Simulation summary

Within ωB97X-D3(BJ), the pre-reaction complex of the gas-phase protolysis RhCl2I + HI → RhClI2 + HCl (triplet) is found to have a H-Cl bond distance (bond that forms during the reaction) of 3.02 Å and a MBO(H–Cl) for the bond formed during the reaction of 0.00.
Within r²SCAN+rVV10, (0001)-oriented wurtzite Al0.67Sc0.33N between shorted (110)-oriented tungsten electrodes (8 cation planes thick, ordered alloy with zigzag chains of the rarer cation, bcc W strained to fit the film, abrupt single-domain model, with 1/3 N added for each outermost cation at its top interface, polarized away from the top interface, at the interface that the polarization points toward) (remark: not checked against measurements) is found to have a distance between the film's outermost cation plane and the first electrode plane of 2.61 Å, an electrode rumpling (first atomic layer) of 0.42 Å, a net charge of the nearer electrode half by Bader partitioning, normalised to interface area of -3.64 e/nm², an average Bader charge per N atom in the film's outermost N layer of -2.21 e and a maximum height of the film's N atoms above its outermost cation plane of -0.30 Å.
Within DD-PBE0 on HSE06 geometries, the complex formed by an aluminum-for-yttrium substitution and a calcium-for-yttrium substitution in cubic yttria (space group Ia-3, no. 206) (charge 0, spin 1/2, on the Y site with 6 O at a mean 2.28 Å and the Y site with 6 O at a mean 2.28 Å, about C1 symmetry, nucleus: O with 1 Al at 1.88 Å and 3 Y at 2.40 to 2.59 Å, 2.72 Å from the atom with the most spin) (remark: a lower, rearranged state exists) is found to have a ¹⁷O A_iso of -13.3 MHz, an anisotropic ¹⁷O hyperfine coupling constant b (A∥ = a + 2b) of -15.5 MHz, a ¹⁷O NQCC of -2.49 MHz and a site spin magnetisation (Voronoi-cell integration) of 0.090 electrons.
the aqueous conversion of [Ce(C7H4O3)(H2O)6]⁺ (square antiprismatic, doublet, ligand bound by 1 carboxyl O and 1 phenolic O) to [Ce(C7H4O3)(H2O)7]⁺ (capped square antiprismatic, doublet, ligand bound by 1 carboxyl O and 1 phenolic O) (balanced by liquid water; ligand, in any protonation state: salicylate) was studied in LC-ωPBE-D3(BJ)/SMD//B3LYP-D4 with no outer waters (remark: not checked against measurements), where its standard Gibbs energy change (ΔG°, 25 °C) equals 11.3 kJ mol⁻¹.
Copper diffusion via vacancies in cubic Mo3Al (space group Pm-3n, no. 223) (on Mo's site, paired with a vacancy of Mo) was studied in r2SCAN (remark: not checked against measurements; an upper bound; activation energies built on it missed their lab check), where its migration barrier E_m (∥ [010]) equals 3.17 eV, its upper limit on the migration energy for diffusion in all three dimensions equals 3.30 eV and its maximum saddle-point energy of the dopant-moving jumps, with the lowest dopant–vacancy pair as zero equals 1.79 eV.
Within ωB97X-D3(BJ), the transition state of the gas-phase oxidative addition Rh(Me-amd)(CO)2 + PH3 → RhH(Me-amd)(PH2)(CO)2 (singlet path; Me-amd: N,N'-dimethylacetamidinate) is found to have a d(P–H) of the breaking bond of 1.60 Å, a P-H Mayer bond order (breaking bond) of 0.63, a bond-forming Rh···P distance of 2.50 Å, a Mayer bond order of the incipient Rh···P bond of 0.55, a bond-forming Rh···H distance of 1.72 Å and a Mayer bond order of the incipient Rh···H bond of 0.37.
Within HSE06, an iron-for-magnesium substitution in tetragonal ordered Mg0.5Zn0.5Se (space group P-4m2, no. 115) (an ordered alloy) (remark: this method missed its lab check on levels) is found to have a ZPL (e⁻ capture at q = +1) of 2.32 eV, a relaxation energy for electron capture in charge state +1 of 0.32 eV, a mean phonon energy ħω for electron capture at q = +1 of 27 meV, a lower bound on the HR factor for electron capture at charge +1 of 11.7, a classical ΔE_b for nonradiative electron capture at charge +1 of 3.15 eV and a PL band maximum ħω_max for radiative capture of a CBM electron in charge state +1 of 2.00 eV.
Mg impurity at the fcc Ir Σ9 (114)[1-10] symmetric tilt GB (substituting for Ir, 3.19 solute atoms per nm²) was studied in r²SCAN + Landauer transport (remark: this method missed its lab check on pure metals' clean boundaries; a lower structure may exist; may not be converged), where its increase in resistance-area product over the clean boundary equals 0.313 fΩ m², its areal resistance equals 0.863 fΩ m², its electron reflection coefficient R (mean) equals 63.9 % and its conductance per area from the Landauer formula equals 0.7403 ×10¹⁵ S/m².
Within rev-vdW-DF2, the band of the antisymmetric deformation of CH3 bonded to C (mixed with the scissor of CH2 bonded to C and N; 4 modes per cell) at the reacting site before the step O-H* + O-SiH2(NEt2)* → (O)2SiH2* + HNEt2 (earlier: SiH2(NEt2)2 binds at O-H and loses NEt2 as HNEt2) on amorphous InGaZnO4 with 6.9 OH per nm² (1.2 nm² cell) (remark: not checked against measurements; one small patch, and a learned potential made the glass) is found to have an absolute IR intensity A per cell (E-field perpendicular to the surface) of 4.3 km/mol.
The removal of one surface atom as GeI(g) on initially unpassivated, dimerized germanium (100) in the buckled p(2×2) structure, after adsorbing 6.3 iodine atoms per nm² (1.28 nm² cell) was studied in HSE06//r²SCAN+rVV10 (remark: not checked against measurements; an upper bound), where its ΔE_rem (minimum over sites found, any ligands supplied by the surface) equals 3.81 eV.
the product complex of the gas-phase protolysis Rh(C2H4)2(acac) + HI → Rh(C2H4)2I + Hacac (singlet; Hacac: acetylacetone (enol), acac: acetylacetonate) was studied in ωB97X-D3(BJ), where its Rh-O internuclear distance for the bond broken in going from reactants to products equals 2.14 Å, its MBO of the Rh–O bond that breaks in the reaction equals 0.18, its H-I internuclear distance for the bond broken in going from reactants to products equals 4.20 Å, its MBO of the H–I bond that breaks in the reaction equals 0.00, its Rh-I bond distance (bond that forms during the reaction) equals 2.63 Å and its MBO(Rh–I) for the bond formed during the reaction equals 0.78.
The reaction B-O + HBr → B-Br + H-O of one molecule with one B-O bond in borophosphosilicate glass (BPSG) with 3 B and 2 P atoms per 14 Si atoms (Si28B6P4O75 cell) (at one 1.35 Å bond picked for a low product, with the attacked B bonded to 3 O, and the leaving O to 1 B and 1 Si at an angle of 134° to the bond) was studied in r²SCAN on r²SCAN+rVV10 geometries (remark: not checked against measurements; the glass is a bond-switching model), where its initial-state energy (molecule next to the bond) referenced to the free gas and the bare glass equals 0.48 eV.
Within PBEsol ΔSCF on r²SCAN+rVV10 geometries, a C atom (in C2H5; bonded to 3 H and C) of reacted GaEt3 (split into C4H10Ga (on Ge) and C2H5 (on Si)) on adsorbate-free (100) surface of Si0.5Ge0.5 with p(2×2)-ordered tilted dimers (coverage 0.82 per nm²) (remark: its lab check passed, but had no case like this; one random arrangement of the alloy; other products may be lower) is found to have a BE(C 1s) relative to E_vac of the surface prior to adsorption (single-line experimental calibration) of 289.33 eV.
The complex formed by an aluminum-for-gallium substitution and an oxygen vacancy defect in beta-gallium(III) oxide (on the Ga site with 6 O neighbours at a mean 2.00 Å and the O site with 3 Ga neighbours at a mean 1.87 Å, net spin 1 μB at charge +1 and 0 μB at charge 0, in a metastable form at charge +1) was studied in HSE06 (remark: one charge is never the lowest (negative U); the pair isn't bound at some charges; such barriers missed their lab check, and real ones can be far lower), where its height of the crossing point above the initial-state minimum in the configuration coordinate diagram, electron capture at q = +1 equals 0.12 eV and its Marcus electron-capture barrier, q = +1 equals 0.14 eV.
A nickel-for-cadmium substitution in cubic ordered Mg0.75Cd0.25Te (space group P-43m, no. 215) (an ordered alloy) was studied in r²SCAN+rVV10 with HSE06 band edges (remark: this method missed its lab check), where its highest stable defect charge state equals 1 e and its lowest stable defect charge state equals -1 e.
Within r2SCAN, an O atom (bonded to 3 Ga; 3.79 Å from the defect) at interstitial H (charge +1; as a hydroxyl; nearest metals Ga at 2.3 Å, Ga at 2.4 Å, Ga at 2.6 Å, Zn at 2.6 Å and Zn at 3.0 Å) in amorphous Ga-Zn mixed oxide with a molar Ga-to-Zn ratio of 2:1 (remark: not checked against measurements; a learned potential made the glass; without the cell's charged background, about 0.2 eV higher per unit of positive charge; with the core hole its sign may differ) is found to have an initial-state O 1s binding energy relative to the average for oxygen in the defect-free film of 0.43 eV and an O 1s BE shift (initial state only, same atom, defective minus pristine) of 0.46 eV.
Within PBEsol ΔSCF on r²SCAN+rVV10 geometries, a surface O atom (bonded to 3 Hf, and to Ti of the adsorbate; 1.2 Å below the adsorbate-free surface's top heavy atom) beside intact adsorbed TiF4 on hydroxylated m-HfO2(-111) slab with 2.3 singly coordinated and 2.3 bridge-bonded OH groups per nm² of surface (coverage 0.76 per nm²) (remark: its lab check passed, but had no case like this) is found to have a BE(O 1s) relative to E_vac of the surface prior to adsorption (single-line experimental calibration) of 535.55 eV and a binding energy offset of the oxygen 1s photoemission peak from the substrate's own peak of 0.20 eV.
The reaction H2S(g) → S(surface) + H2(g) on S-covered Mo(211) at a coverage of 8.3 S atoms/nm², starting from the clean surface (0.97 nm² cell) was studied in rev-vdW-DF2//r²SCAN+rVV10 (remark: r2SCAN+rVV10 missed its lab check; a rebuilt layer, which a real surface needn't reach; r2SCAN+rVV10's magnetism here may be an artefact), where its average reaction energy from zero to this coverage equals -2.57 eV.
AlHMe2 adsorbed on Si(111), with one H on each top Si atom (coverage 0.87 per nm², intact) was studied in r²SCAN+rVV10, where its substrate deformation energy E_def,sub equals 0.11 eV, its distortion energy of the adsorbate, E_dist,ads equals 0.08 eV, its adsorbate-surface interaction energy E_int at the adsorbed geometry equals -0.63 eV and its nonlocal dispersion contribution to the adsorption energy equals -0.24 eV.
Within ωB97M-V/SMD//B3LYP-D4, the scission of the Si-N bond of SiF3-NHSiH3 (a Si3N4 model cluster) by OH⁻ in aqueous solution (6 further explicit waters, etchant at 1 mol/L, associative path) (remark: this method missed its lab check) is found to have a complexation free energy at 25 °C (reactant complex minus separated reactants) of 9.4 kJ mol⁻¹, an activation free energy ΔG‡ from the isolated reactants to TS1 at 25 °C (H transfer with formation of the Si-O bond) of 31.1 kJ mol⁻¹, a Gibbs free energy at 25 °C of adduct intermediate Int1 referenced to the infinitely separated reactants of -77.4 kJ mol⁻¹, a Gibbs energy at 25 °C of the second transition state, where the silicon–oxygen bond forms, referenced to infinitely separated reactants of -26.1 kJ mol⁻¹, a ΔG of the second intermediate vs. separated reactants (adduct, 25 °C) of -31.8 kJ mol⁻¹ and a Gibbs free energy of TS3 (2 H transfers) relative to the separated reactants at 25 °C of -14.1 kJ mol⁻¹.
Within HISS, missing O atom with N added, near the boundary of amorphous HfO2 on amorphous InGa3Zn2O8 (2.5 Å into the amorphous InGa3Zn2O8 from interface 1) (remark: one site in one model; includes a wider rearrangement of the stack; a lower structure may be missing; its depth differs with its charge; not checked against measurements) is found to have a nitrogen binding energy (positive when bound, relative to the free atom) for E_F at the top of the valence band of amorphous InGa3Zn2O8 of 9.78 eV.
The complex formed by a gallium-for-aluminum substitution and a magnesium-for-aluminum substitution in α-aluminum oxide (space group R-3c, no. 167) (charge 0, spin 1/2, about C1 symmetry, nucleus: Al with 6 O at 1.83 to 2.01 Å, 1.84 Å from the atom with the most spin) was studied in PBEsol on HSE06 geometries, where its e²qQ/h of ²⁷Al equals 3.42 MHz and its site spin magnetisation (Voronoi-cell integration) equals -0.004 electrons.
The etch reaction CaF2(s) + 2 H2(g) → CaH2(g) + 2 HF(g) of periodic bulk crystal of CaF2 (space group Fm-3m) was studied in rev-vdW-DF2//r²SCAN+rVV10 (remark: only r2SCAN+rVV10 has a lab check's verdict), where its net reaction energy per atom removed equals 8.76 eV.
Within r²SCAN+rVV10 on rescaled r²SCAN geometries, interstitial Br in RhSi (space group Pnma) (Br takes a site of Si and pushes that atom out, under 1 bar each of HBr and H2, if no compound forms) (remark: not checked against measurements; the lowest interstitial has a host atom off its site, which may take a high barrier to reach; the small cell strains the interstitial, raising its energy) is found to have a log₁₀ solubility of Br (Br/host atomic ratio) at 100 °C of -86.7, a log₁₀ solubility of Br (Br/host atomic ratio) at 400 °C of -50.3 and a log₁₀ solubility of Br (Br/host atomic ratio) at 800 °C of -33.3.
oxygen vacancy near the a-La2O3/a-HfO2 interface (4.1 Å into the amorphous HfO2 from interface 2, at a site bonded to 3 Hf) was studied in r2SCAN (remark: one site in one model; shallow levels aren't counted; a nearby site is lower; a lower state of another sort isn't counted; a lower structure may be missing), where its lowest-formation-energy charge state with the Fermi level at the valence band edge of amorphous La2O3 equals 2 e and its defect charge state with the Fermi level at the conduction band edge of amorphous La2O3 equals -2 e.
Within r2SCAN, the complex formed by a lanthanum-for-hafnium substitution and an yttrium-for-hafnium substitution in ordered Hf0.5Zr0.5O2 (space group Pc, no. 7) (polar orthorhombic phase, Hf and Zr in alternate (001) planes, charge 0) is found to have a Bader effective charge of an individual O atom at a distance of 3.0 Å from the defect center of -1.35 e, a Bader effective charge of an individual O atom at a distance of 3.4 Å from the defect center of -1.36 e, a Bader effective charge of an individual O atom at a distance of 3.5 Å from the defect center of -1.31 e, a Bader effective charge of an individual O atom at a distance of 3.8 Å from the defect center of -1.34 e, a Bader effective charge of an individual O atom at a distance of 3.9 Å from the defect center of -1.35 e and a Bader effective charge of an individual O atom at a distance of 4.1 Å from the defect center of -1.32 e.
Within ωB97M-V//ωB97X-D3(BJ), the gas-phase abstraction Pt(CH3)2(cod) + NH2 → Pt(CH2)(CH3)(cod) + NH3 (cod: 1,5-cyclooctadiene) (remark: this method missed its lab check on transition metals' reaction enthalpies) is found to have an enthalpy of reaction at 298 K of -42.2 kJ mol⁻¹, a Δ_rG(100 °C, 1 bar) of -44.2 kJ mol⁻¹, a Δ_rG(200 °C, 1 bar) of -44.9 kJ mol⁻¹, a Δ_rG(300 °C, 1 bar) of -45.6 kJ mol⁻¹ and a Δ_rG(400 °C, 1 bar) of -46.3 kJ mol⁻¹.
Within r2SCAN, an O atom (bonded to 1 Ga and 2 Zn; 3.10 Å from the defect) at an O vacancy with one H 2.3 Å away (charge -1; as H on metal; the missing O was bonded to 1 In, 1 Ga and 1 Zn; the metals nearest to the vacant site are Ga at 1.6 Å, In at 1.8 Å, Zn at 2.6 Å, Zn at 2.9 Å and Ga at 3.4 Å) in amorphous In-Ga-Zn oxide (In:Ga:Zn = 2:1:1) (remark: not checked against measurements; a learned potential made the glass; metals trap two of the electrons, and in HSE06 such forms are almost never as stable as charge +1; without the cell's charged background, about 0.2 eV higher per unit of positive charge; with the core hole its sign may differ) is found to have an initial-state O 1s binding energy relative to the average for oxygen in the defect-free film of -0.42 eV and an O 1s BE shift (initial state only, same atom, defective minus pristine) of -0.09 eV.
Within DLPNO-CCSD(T)/CBS//B3LYP-D4 plus ωB97M-V/SMD solvation, the aqueous-phase oxidation of GeH2(SiH3)-SiH3 (a model cluster for SiGe) with H2O2 at the Ge-Si bond (1 further explicit water, etchant at 1 mol/L, an alternative to the lowest path found, one-step oxidation) (remark: this method missed its lab check; ωB97M-V's barriers for Ge and SiGe are far above those from measured etch rates) is found to have a Gibbs free energy barrier at 25 °C (largest rise from the reactants or any preceding minimum) of 152.5 kJ mol⁻¹.
Within r2SCAN, a free-standing (110) slab, 0.64 nm thick, of cubic triniobium aluminide (space group Pm-3n, no. 223) (7 atomic layers, both faces Nb-terminated and cut 0.92 Å above the next Al layer, 300 K, current along [001], by projection on atomic spheres) is found to have a ballistic conductance projected onto layer 1 from the top (Nb), normalised to the total of 27.3 %, a ballistic conductance projected onto layer 2 from the top (Al), normalised to the total of 1.3 %, a ballistic conductance projected onto layer 3 from the top (Nb), normalised to the total of 16.4 % and a ballistic conductance projected onto layer 4 from the top (Nb), normalised to the total of 9.8 %.
A W atom (in F4W; bonded to 4 F, and to Rh of the surface) of the adsorbed product of the step WF5* → WF4* + F* (earlier: WF6 dissociates at its bond to F) on bare Rh(111) slab (coverage 1.01 per nm²) was studied in RPBE ΔSCF on r²SCAN+rVV10 geometries (remark: not checked against measurements; the product may have lower forms; less sure for a transition metal in a compound), where its XPS chemical shift of W 4f7/2 vs. W bonded to 6 F in WF6(g) (adsorbate-free surface work function added) equals -6.24 eV.
Within ωB97M-V on a saddle from the learned potential OrbMol-v2, the reaction Rh(hfac)(CO)2 + N2H4 → Rh(NH2NH)(CO)2 + Hhfac in the gas phase (Hhfac: hexafluoroacetylacetone (enol), hfac: hexafluoroacetylacetonate) (remark: not checked against measurements; DFT didn't confirm this saddle) is found to have an electronic energy of the transition structure in step 2 of the 2-step singlet mechanism referenced to the isolated reactants of 28.6 kJ mol⁻¹.